Computed values

[PBE] TiPtSi (F-43m), neutral interstitial Li (Li_i), 24-site supercell (remark: doubtful): net spin magnetic moment per cell = 0.353 μ_B, highest spin moment of any atom = 0.044 μ_B
[PBE0] ordered Sn0.25Si0.75 (R3m), P-on-Si substitution (P_Si) (next to 3 Si and 1 Sn), biaxially strained by +3% in the (0001) plane ({111} in cubic notation), substituted fraction 1/21 (remark: doubtful): net spin magnetic moment per cell = 0.249 μ_B, highest spin moment of any atom = 0.010 μ_B
[r2SCAN] ordered Ga0.5Al0.5N (Cm), neutral Al self-interstitial (Al_i), 36-site supercell: net spin magnetic moment per cell = 1 μ_B, highest spin moment of any atom = 0.060 μ_B
[PBEsol] GaAlInN3 (P3m1), neutral missing Ga atom (v_Ga), 24-site supercell (remark: doubtful: the moment doesn't fit the electron count, so bands are partly filled on this k-mesh): net spin magnetic moment per cell = 1.476 μ_B, highest spin moment of any atom = 0.142 μ_B
[PBEsol] graphite (C) (P63/mmc), neutral interstitial O (O_i), 36-site supercell (remark: doubtful): net spin magnetic moment per cell = 0.141 μ_B, highest spin moment of any atom = 0.013 μ_B
[PBEsol] W2MoS6, Bi-on-W substitution (Bi_W) (site 1 of 2) in a sheet, Bi doping level: 25% (remark: doubtful): net spin magnetic moment per cell = 0.166 μ_B, highest spin moment of any atom = 0.054 μ_B
[PBEsol] monoclinic HfO2 (P21/c), N substituting for O (4-fold site), 12.5% N: net spin magnetic moment per cell = 1 μ_B, highest spin moment of any atom = 0.427 μ_B
[LAK] Pb2ZrTiO6 (I4mm), F substituting for O (site 2 of 3), 1 in 18 (remark: doubtful): net spin magnetic moment per cell = 0.342 μ_B, highest spin moment of any atom = 0.280 μ_B
[r2SCAN] willemite-II Si3N4 (I-43d), O substituting for N, 1 in 16 (remark: doubtful): net spin magnetic moment per cell = 0.343 μ_B, highest spin moment of any atom = 0.020 μ_B
[PBE] MgZnF4 (Cmmm), neutral Mg vacancy, under -2% of biaxial strain in the (001) plane ({001} on the underlying tetragonal axes), 24-atom cell (remark: doubtful): net spin magnetic moment per cell = 2 μ_B
[r2SCAN] ScAlN2 (R3m), Si substituting for N (next to 3 Al and 1 Sc), 1 in 14: net spin magnetic moment per cell = 1 μ_B, highest spin moment of any atom = 0.219 μ_B
[LDA] HfSiC2 (R3m), As-on-C substitution (As_C) (next to 1 Hf and 3 Si), substituted fraction x = 1/14 (remark: doubtful): net spin magnetic moment per cell = 0.477 μ_B, highest spin moment of any atom = 0.031 μ_B
[vdW-DF-C09] ScCu2GaO4 (P-3m1), neutral missing Cu atom (v_Cu), 32-site supercell: net spin magnetic moment per cell = 1 μ_B, highest spin moment of any atom = 0.128 μ_B
[HSE06] Ag3IBr2 (P-3m1), neutral Ag vacancy (next to 6 Br), 24-atom cell (remark: doubtful): net spin magnetic moment per cell = 1 μ_B
[r2SCAN] ordered Ge0.5Si0.5O2 (I-4), Al-on-Si substitution (Al_Si), (001)-oriented, in-plane biaxial strain of +2.25%, 1 of 4 sites doped: net spin magnetic moment per cell = 1 μ_B, highest spin moment of any atom = 0.190 μ_B
[PBEsol] MgO (R-3m), F substituting for O (site 1 of 4), 12.5% F (remark: doubtful): net spin magnetic moment per cell = 0.100 μ_B, highest spin moment of any atom = 0.014 μ_B
[PBEsol] YGa2N3 (P3m1), neutral N self-interstitial (N_i), 24-site supercell (remark: doubtful: the moment doesn't fit the electron count, so bands are partly filled on this k-mesh): net spin magnetic moment per cell = 0.892 μ_B, highest spin moment of any atom = 0.183 μ_B
[AM05] ordered PbSe0.5Te0.5 (P-1), neutral Pb on the Se site (Pb_Se), 32-site supercell: net spin magnetic moment per cell = 0.005 μ_B, highest spin moment of any atom = 0.000 μ_B
[vdW-DF] NiBr2 (R-3m), In-on-Ni substitution (In_Ni), In doping level: 8.33%: net spin magnetic moment per cell = 21 μ_B, highest spin moment of any atom = 1.363 μ_B
[r²SCAN+D3(BJ)] SiSe2 (P21/c), Cl substituting for Se (site 1 of 4), 3.12% Cl: net spin magnetic moment per cell = 1.001 μ_B, highest spin moment of any atom = 0.255 μ_B
[PBE] ordered In0.5Ga0.5Se0.75Te0.25, As-on-Se substitution (As_Se) (site 3 of 3) in a sheet, As doping level: 16.7% (remark: doubtful: the moment doesn't fit the electron count, so bands are partly filled on this k-mesh): net spin magnetic moment per cell = 0.838 μ_B, highest spin moment of any atom = 0.331 μ_B
[r2SCAN] alpha-Al2O3 (R-3c), vanadium-on-Al substitution, substituted fraction x = 1/16: net spin magnetic moment per cell = 2 μ_B, highest spin moment of any atom = 1.838 μ_B
[LDA] BaSrTiSnO6 (Pmm2), neutral H interstitial, 30-atom cell: net spin magnetic moment per cell = 1 μ_B, highest spin moment of any atom = 0.281 μ_B
[PBE] spinel CdGa2O4 (Fd-3m), neutral Ga vacancy, 28-atom cell: net spin magnetic moment per cell = 3 μ_B, highest spin moment of any atom = 0.447 μ_B